DFT results

SCAN+rVV10 run on InAl7N8 (space group Pm), O substituting for N (site 2 of 8), 1 in 16 (remark: doubtful: it includes the strain energy of another functional's geometry) finished: substitution energy E_sub = -0.05 eV
HSE12 run on CCoPtY2 (space group P4/mmm), Zn_Co, site fraction 1/6 finished: density of states within about 0.4 eV of the Fermi energy = 0.356 states/eV per atom
DFT (r2SCAN) run on Ag2Au4Li3 (space group C2/m) finished: lattice parameter a = 12.06 Å, lattice constant b = 4.000 Å, unit cell dimension c = 6.401 Å, density = 11.61 g/cm³, mean nearest-neighbour distance = 2.781 Å, conventional-cell β = 108.4 degrees
DFT-PBEsol run on Sn2GeSi (space group P21/m), (010) surface, 6.4 Å film, hydrogen-capped finished: γ (relative to bulk and molecular H2) = 0.357 J/m2
DFT-PBEsol run on C3NbTa2W (space group R3m), (11-20) facet, film 7.7 angstroms in thickness finished: surface formation energy = 3.54 J/m2
hybrid DFT (HSE06) run on CoNa2S2 (space group Ibam), As_S, site fraction 1/12 (remark: doubtful: it includes the strain energy of another functional's geometry) finished: substitution energy E_sub = 3.28 eV
DFT (r2SCAN) run on CuGdIn (space group P-62m) (remark: doubtful: it relaxed to a cell whose proportions differ from the given one's by over 8%) finished: wavenumber of the lowest-lying optical phonon at the Brillouin zone centre (negative if imaginary) = 82.00 cm^-1
DFT-PBEsol run on Ca4InSb (space group P4/mmm), (101) facet, film 8.6 angstroms in thickness finished: EA = 2.39 eV
HSE03 run on SiTe2 (space group P21/c), sheet, 1 layer finished: ionization potential (IP) = 5.47 eV
OFR2 run on AgCuIr3Ru5 (space group P3m1) finished: density of states within about 0.4 eV of the Fermi energy = 0.998 states/eV per atom, spin polarization near EF = 0.74 %, highest spin moment of any atom = 0.716 μ_B
DFT-PBEsol run on AgGe4La2Pt3 (space group C222), Sb_Ge (site 3 of 3), site fraction 1/12 finished: density of states within about 0.4 eV of the Fermi energy = 0.436 states/eV per atom
N12 run on As2CuY2, (11-20) thin film, with a thickness of about 8 Å, orientation given in the ordered crystal's own axes finished: density of states within about 0.2 eV of the Fermi energy = 0.575 states/eV per atom
PET-OMat-S+D3(BJ) (machine-learned potential) run on S2Se4Sn2Ti (space group Cm), I_Se (site 1 of 4), site fraction 1/12 finished: substitution energy E_sub = -0.44 eV
DFT-PBEsol run on BCo2LaP (space group I4mm), Vac_P^{0}, calculated in a cell of 25 atoms finished: density of states within about 0.4 eV of the Fermi energy = 0.648 states/eV per atom
MACE-MPA-0 (machine-learned potential) run on Cu7Zn2 (space group P-62m) finished: heat of formation = -0.03 eV/atom
DFT (LDA) run on Ca3STe2 (space group P63/mmc), (10-10) facet, film 11.0 angstroms in thickness (remark: doubtful: the cells may differ in a second way, such as a distortion that only some of them made, so their differences needn't come from the stated change) finished: ionization potential (IP) = 4.33 eV